Simulation summary

| formula | case | method | result |
|---|---|---|---|
| elemental silicon | boron–carbon complex (B_Si–C_i), charge 0, spin 1/2, about C2v symmetry, nucleus: Si with 1 B at 2.04 Å and 3 Si at 2.34 to 2.39 Å, 2.97 Å from the atom with the most spin, mean of 2 alike | DD-PBE0 on HSE06 geometries | N↑ − N↓ in the atom's Voronoi cell 0.059 electrons |
| 4H-carborundum | phosphorus–vacancy complex (P_Si–V_Si), 4H polytype, charge -2, spin 1/2, on the hexagonal site of Si and the quasi-cubic site of Si, about C1 symmetry, nucleus: Si with 4 C at 1.83 to 1.90 Å, 1.83 Å from the atom with the most spin | HSE06 | N↑ − N↓ in the atom's Voronoi cell 0.006 electrons; integrated s spin density inside the atomic PAW sphere -0.004 electrons; local p-channel spin population (PAW-sphere projection) -0.008 electrons; integrated d spin density inside the atomic PAW sphere 0.011 electrons |